Calculated properties

r2SCAN+rVV10 run on dried a-SiO2 with strained, exposed Si atoms and 1.4 free OH groups per nm², O atom (in CO; bonded to C) of reacted CO (inserted into a surface Si-O bond), coverage 0.69 per nm² (remark: one small patch, and a learned potential made the glass; the surface is metastable, as it has a lower form; other products may be lower) finished: bond length d(O-C) = 1.19 Å, z coordinate relative to the highest non-hydrogen atom of the slab without adsorbate = 0.3 Å